## C54 TiSi2(001) / 7 atomic planes of N-terminated rock-salt TaN(111) / C54 TiSi2(001) junction, bottom to top, 3:7:3 surface-cell matching, strain up to 0.4%, close-packed rows rotated by 18° then 18° from one crystal to the next, a < b < c
r2SCAN meta-GGA results
remark: this method missed its lab check; an idealized interface; a layer is distorted or partly rebuilt; counted to the lower form of the bare face; it has moments that may be an artifact
work of adhesion (between the lower TiSi2 and the TaN): 1.95 J/m²
work of adhesion (between the TaN and the upper TiSi2): 1.98 J/m²

## aqueous cleavage of the Si-Si bond of Si(OH)2-Si on an edge of a ten-atom cage cut from silicon and capped with H, as on a (100) face (a cluster model of silicon) by acid hydrolysis with H3O⁺, direct mechanism with no adduct intermediate, 3 additional explicit waters, etchant concentration 1 mol/L
PBE0-D3(BJ)/SMD//B3LYP-D4 results
remark: this method missed its lab check; in ωB97M-V/SMD it lies below a neighboring minimum, so is no barrier from that side; probably too high, as the hydronium must stay beside the bond
Gibbs energy of the second transition state relative to the separated reactants (2 H transfers, 25 °C): 102.9 kJ/mol

## wurtzite AlN, pair made of a magnesium-for-aluminum substitution and an yttrium-for-aluminum substitution (MgAl–YAl), charge 0, spin 1/2, about Cs symmetry, nucleus: Mg with 4 N at 1.98 to 2.12 Å, part of the defect, 2.12 Å from the atom with the most spin
HSE06 hybrid DFT results
remark: the isotropic part lacks core polarization
principal ²⁵Mg hyperfine value (smallest in size): 3.10 MHz
principal ²⁵Mg hyperfine value (middle in size): 4.64 MHz
principal ²⁵Mg hyperfine value (largest in size): 4.66 MHz

## tetragonal rutile SnO2, osmium-for-tin substitution (OsSn), charge +3, spin 1/2, about D2h symmetry, nucleus: Os with 6 O at 1.85 to 1.89 Å, part of the defect and with the most spin
r2SCAN on HSE06 geometries results
net spin on the atom (in its Voronoi cell): 0.626 electrons

## baddeleyite-type HfO2, nickel-for-hafnium substitution (NiHf), defect conc. 1E20/cm3, q = -2, 2 unpaired e⁻, directional avg., excl. free-carrier scattering
HSE06 (partly with r2SCAN force constants) + T-matrix and Boltzmann transport results
remark: the same calculation in r2SCAN missed its lab check on dopants that give free carriers; the defect's scattering is probably a little low; leaves out scattering by the defect's spin or reorientation; the host's anharmonic force constants fit less well than usual
lattice thermal conductivity at 300 K (free paths limited by boundaries to 20 nm): 4.81 W/(m K)
lattice thermal conductivity at 300 K (free paths limited by boundaries to 100 nm): 7.21 W/(m K)
lattice thermal conductivity at 300 K (free paths limited by boundaries to 1000 nm): 9.94 W/(m K)

## reaction Al(N(CH3)2)2(Cp)* → Al(N(CH3)2)(Cp)* + N(CH3)2* on Al/Cu-terminated θ-CuAl2(101)
harmonic transition-state theory on optB88-vdW//rev-vdW-DF2 results
remark: the same calculation in rev-vdW-DF2 missed its lab check on barriers; the surface itself rearranges
log10 of the forward rate constant in s⁻¹ (200 °C): 10.1
log10 of the forward rate constant in s⁻¹ (300 °C): 10.7
log10 of the forward rate constant in s⁻¹ (400 °C): 11.2

## Mo on the Ni site at the (101) twin boundary in MnP-type NiSi, solute coverage 0.99 atoms/nm²
r2SCAN meta-GGA results
remark: a lower structure may exist
shortest Mo-Si distance: 2.37 Å
shortest Mo-Ni distance: 2.75 Å
Bader charge of the Mo solute: 0.46 e
expansion normal to the boundary, relative to the clean one: 0.11 Å

## the gas-phase dissociation VH(OEt)3 → VH(OEt)2 + OEt
B2GP-PLYP-D3(BJ)//ωB97X-D3(BJ) results
remark: not checked against measurements; a structure keeps a stray imaginary mode
bond dissociation energy at 0 K: 3.52 eV

## bilayer of GaSe-type Ga2SSe (S-Ga-Ga-Se from the bottom) on PtSe2 in AbC AccA stacking, atomic planes listed from the bottom, A/B/C for anions, layers strained to share one in-plane unit cell
rev-vdW-DF2 with spin-orbit coupling results
remark: not checked against measurements
theoretical band gap: 1.11 eV

## gas-phase conversion of Al(CH3)2Cl to Al(CH3CH2O)(CH3)Cl via protonolysis by CH3CH2OH with release of CH4
transition-state theory with Eckart tunneling on ωB97M-V//ωB97X-D3(BJ) results
remark: this method missed its lab check on rates; overstated, as the saddle lies below the reactants
log10 of the reaction probability per collision (100 °C, high-pressure limit): -2.8
log10 of the reaction probability per collision (200 °C, high-pressure limit): -3.4
log10 of the reaction probability per collision (300 °C, high-pressure limit): -3.8
log10 of the reaction probability per collision (400 °C, high-pressure limit): -4.1

## sandwich of non-crystalline HfO2 between tungsten (110) slabs enriched in oxygen by 6.2 atoms per nm², Hf atom (bonded to 7 O at 2.04 to 2.50 Å; bonded to the added O; 3.2 Å into the amorphous HfO2 from the electrode's outer plane) at interstitial O (1.4 Å outside the electrode's outer plane) in a stack
r2SCAN meta-GGA results
remark: one small model of the interface; the stack has a lower, rebuilt form
Bader charge of Hf (ground state): 2.71 e
gain of electrons on the atom with a core hole (in the bands within about 1 eV of the Fermi level): 0.46

## gas-phase dissociative electron attachment e⁻ + Mn(OH)(hfac) → Mn(OH)⁻ + hfac, hfac: hexafluoroacetylacetonato
ωB97M-V//ωB97X-D3(BJ) results
remark: not checked against measurements
thermochemical threshold energy at 0 K: 3.62 eV

## reaction Ti(N(CH3)2)3(NH3)(Cp)* → Ti(N(CH3)2)3(Cp)* + NH3* on N/Ti-terminated TiN(100)
r2SCAN+rVV10//rev-vdW-DF2 results
remark: this method puts whole depositions too far uphill
reaction energy (each species adsorbed separately): -0.31 eV

## α-cristobalite SiO2(101) surface with 4.9 single silanol groups per nm², band of the La-O stretch of O bonded to Hf and La (mixed with the skeletal bend at Hf bonded to three N and O; 2 modes per cell) at the reacting site after the step La-O-H* + Hf(NMe2)4 → La-O-Hf(NMe2)3* + HNMe2 (earlier: LaCp3 binds at O-H and loses Cp as CpH, then H2O replaces the grafted group's Cp with OH, releasing CpH (twice)), 1.6 nm² per periodic cell
rev-vdW-DF2 results
remark: other bonds also changed, which the equation doesn't show; the product may have lower forms
mean length of the stretching bonds: 2.244 Å

## Rh(111) (clean), band of the bend of OH bonded to three Rh (mixed with the antisymmetric Rh-O stretch of OH bonded to three Rh; 2 modes per cell) at the reacting site after the step H2O → OH* + H* (H2O dissociates at a bond to H), 1.0 nm² per periodic cell
r2SCAN+rVV10 results
remark: such values missed their lab check in r2SCAN+rVV10; the product may have lower forms
harmonic wavenumber (intensity-weighted mean): 497 cm-1
harmonic wavenumber with D in place of H: 409 cm-1

## amorphous InZnO_x (In/Zn = 2/1), O atom (bonded to 1 In and 3 Zn; 3.51 Å from the defect) at an O vacancy (charge 0; the missing O was bonded to 3 In; nearest metals In at 1.3 Å, In at 1.7 Å, In at 3.4 Å, Zn at 3.5 Å and In at 3.5 Å)
HSE06 on r2SCAN geometries results
remark: such values missed their lab check; a learned potential made the glass; the structure isn't a minimum in HSE06; it may ionize in a larger cell; includes a lasting rearrangement of the glass
quadrupole coupling C_Q of ¹⁷O: -2.47 MHz